Calculated properties

RuIr2 (P-3m1)
functional: DFT (r2SCAN)
volume-specific absorption cross-section σ_abs/V of a small sphere in H₂O (400–700 nm): 6.6 μm²/μm³
volume-specific absorption cross-section σ_abs/V of a small sphere in H₂O (700–1350 nm): 1.9 μm²/μm³

La2MgPd3Sb4 (#115)
functional: DFT (r2SCAN)
volume-specific absorption cross-section σ_abs/V of a small sphere in H₂O (400–700 nm): 14 μm²/μm³
volume-specific absorption cross-section σ_abs/V of a small sphere in H₂O (700–1350 nm): 6.3 μm²/μm³

YGa2Ge (#123)
functional: DFT (r2SCAN)
volume-specific absorption cross-section σ_abs/V of a small sphere in H₂O (400–700 nm): 10 μm²/μm³
volume-specific absorption cross-section σ_abs/V of a small sphere in H₂O (700–1350 nm): 2.9 μm²/μm³

Y4GaTe2Se (#10)
functional: r²SCAN+rVV10
volume-specific absorption cross-section σ_abs/V of a small sphere in H₂O (400–700 nm): 18 μm²/μm³
volume-specific absorption cross-section σ_abs/V of a small sphere in H₂O (700–1350 nm): 10 μm²/μm³